DFT results

[r2SCAN] non-crystalline In-Zn oxide of metal composition In:Zn = 2:1, O atom (bonded to 2 In and 2 Zn; 2.40 Å from the defect) at interstitial H (charge -1; as a hydroxyl; nearest metals Zn at 2.5 Å, Zn at 2.7 Å, In at 2.7 Å, In at 3.0 Å and In at 3.0 Å) (remark: not checked against measurements; a learned potential made the glass; the structure isn't a minimum in HSE06; it may ionize in a larger cell; metals trap two of the electrons, and in HSE06 such forms are almost never as stable as charge +1; includes a lasting rearrangement of the glass; without the cell's charged background, about 0.2 eV higher per unit of positive charge; with the core hole its sign may differ): initial-state oxygen 1s core-electron binding energy minus its mean value in the film without defects = -0.14 eV, initial-state O 1s core-level binding energy shift relative to the same atom in the defect-free structure = 0.02 eV
[r2SCAN] non-crystalline In-Zn oxide of metal composition In:Zn = 1:2, O atom (bonded to 2 In and 2 Zn; 2.96 Å from the defect) at an O vacancy holding one H (charge -1; as H on metal; the missing O was bonded to 4 Zn; nearest metals Zn at 1.7 Å, Zn at 1.7 Å, Zn at 1.9 Å, Zn at 2.3 Å and Zn at 3.2 Å) (remark: not checked against measurements; a learned potential made the glass; it may ionize in a larger cell; metals trap two of the electrons, and in HSE06 such forms are almost never as stable as charge +1; without the cell's charged background, about 0.2 eV higher per unit of positive charge; with the core hole its sign may differ): initial-state oxygen 1s core-electron binding energy minus its mean value in the film without defects = 0.25 eV, initial-state O 1s core-level binding energy shift relative to the same atom in the defect-free structure = -0.05 eV
[r2SCAN] non-crystalline In-Ga oxide of metal composition In:Ga = 1:2, O atom (bonded to 3 In and 1 Ga; 3.88 Å from the defect) at interstitial H (charge -1; as a hydroxyl; nearest metals Ga at 2.4 Å, Ga at 2.6 Å, In at 2.7 Å, Ga at 2.9 Å and In at 2.9 Å) (remark: not checked against measurements; a learned potential made the glass; metals trap two of the electrons, and in HSE06 such forms are almost never as stable as charge +1; includes a lasting rearrangement of the glass; without the cell's charged background, about 0.2 eV higher per unit of positive charge; with the core hole its sign may differ): initial-state oxygen 1s core-electron binding energy minus its mean value in the film without defects = 0.29 eV, initial-state O 1s core-level binding energy shift relative to the same atom in the defect-free structure = -0.02 eV
[r2SCAN] non-crystalline In-Ga oxide of metal composition In:Ga = 1:1, O atom (bonded to 2 In and 1 Ga; 3.30 Å from the defect) at an O vacancy with one H 3.2 Å away (charge -1; as H on metal; the missing O was bonded to 1 In and 2 Ga; the metals nearest to the vacant site are In at 1.7 Å, Ga at 1.7 Å, Ga at 2.2 Å, Ga at 2.6 Å and Ga at 3.5 Å) (remark: not checked against measurements; a learned potential made the glass; metals trap two of the electrons, and in HSE06 such forms are almost never as stable as charge +1; includes a lasting rearrangement of the glass; without the cell's charged background, about 0.2 eV higher per unit of positive charge; with the core hole its sign may differ): initial-state oxygen 1s core-electron binding energy minus its mean value in the film without defects = -0.40 eV, initial-state O 1s core-level binding energy shift relative to the same atom in the defect-free structure = 0.01 eV
[r2SCAN] amorphous indium gallium zinc oxide with an atomic ratio of In:Ga:Zn = 1:4:1, O atom (bonded to 2 Ga and 1 Zn; 3.30 Å from the defect) at an O vacancy holding one H (charge +1; as H on metal; the missing O was bonded to 2 Ga and 1 Zn; nearest metals Ga at 1.7 Å, Ga at 2.2 Å, Zn at 2.7 Å, Ga at 2.9 Å and Ga at 3.5 Å) (remark: not checked against measurements; a learned potential made the glass; without the cell's charged background, about 0.2 eV higher per unit of positive charge; with the core hole its sign may differ): initial-state oxygen 1s core-electron binding energy minus its mean value in the film without defects = 0.63 eV, initial-state O 1s core-level binding energy shift relative to the same atom in the defect-free structure = 0.33 eV
[r2SCAN] amorphous In-Ga oxide (In:Ga = 1:5), O atom (bonded to 3 Ga; 3.37 Å from the defect) at interstitial H (charge +1; as a hydroxyl; nearest metals Ga at 2.3 Å, Ga at 2.5 Å, Ga at 2.5 Å, Ga at 2.7 Å and Ga at 3.2 Å) (remark: not checked against measurements; a learned potential made the glass; without the cell's charged background, about 0.2 eV higher per unit of positive charge; with the core hole its sign may differ): initial-state oxygen 1s core-electron binding energy minus its mean value in the film without defects = -0.02 eV, initial-state O 1s core-level binding energy shift relative to the same atom in the defect-free structure = 0.11 eV
[r2SCAN] amorphous indium gallium zinc oxide with an atomic ratio of In:Ga:Zn = 2:1:3, O atom (neighbours Zn at 1.94 Å (which has 4 O), In at 2.04 Å (4 O), In at 2.10 Å (5 O); 3.88 Å from the defect) at interstitial H (charge -1; as H on metal; nearest metals Zn at 1.7 Å, In at 1.8 Å, Zn at 2.7 Å, Zn at 2.8 Å and Zn at 3.0 Å) (remark: not checked against measurements; a learned potential made the glass; usually not the lowest form at this charge; includes a lasting rearrangement of the glass; without the cell's charged background, about 0.2 eV higher per unit of positive charge; with the core hole its sign may differ): initial-state oxygen 1s core-electron binding energy minus its mean value in the film without defects = -0.33 eV, initial-state O 1s core-level binding energy shift relative to the same atom in the defect-free structure = -0.37 eV
[r2SCAN] amorphous indium gallium zinc oxide with an atomic ratio of In:Ga:Zn = 5:1:6, O atom (neighbours In at 2.03 Å (which has 5 O), In at 2.05 Å (5 O), In at 2.08 Å (5 O); 3.04 Å from the defect) at interstitial H (charge -1; as H on metal; nearest metals Zn at 1.7 Å, Zn at 1.9 Å, In at 2.3 Å, Zn at 2.5 Å and Zn at 3.1 Å) (remark: not checked against measurements; a learned potential made the glass; usually not the lowest form at this charge; includes a lasting rearrangement of the glass; without the cell's charged background, about 0.2 eV higher per unit of positive charge; with the core hole its sign may differ): initial-state oxygen 1s core-electron binding energy minus its mean value in the film without defects = -0.22 eV, initial-state O 1s core-level binding energy shift relative to the same atom in the defect-free structure = 0.43 eV